DFT results

We ran DFT-PBE on Li2Co9In3C4 (P6/mmm) and found that its net spin moment is 0.06 μB/atom.